Crystal	Space group	System	Theory	EA [eV]
ordered Sn0.5Ge0.5O2 (001)	C2/m	film thickness 14.8 Å	LDA	6.1
TiSe (110)	Pnma	film thickness 7.5 Å	r²SCAN+SOC	3.8